r2SCAN meta-GGA run on LaCoGe2 (space group Cmcm), neutral vacant La site (Va_La), La-rich limit finished: formation energy before relaxation = 4.95 eV, change in total magnetization = 0.2 μB
r2SCAN meta-GGA run on Ba2Y(CO3)2F3 (space group Pbcn), neutral F vacancy, site 4c at 0 0.1 0.25, F-rich finished: formation energy before relaxation = 6.71 eV, change in total magnetization = 1 μB
r2SCAN meta-GGA run on GaMo4S8 (space group F-43m), neutral Ga vacancy, Ga-rich finished: formation energy before relaxation = 3.81 eV, change in total magnetization = -3 μB
r²SCAN+rVV10 run on alpha-gallium germanium telluride, neutral vacant Te site (Va_Te), Te-rich limit finished: formation energy before relaxation = 3.28 eV, change in total magnetization = 0.0 μB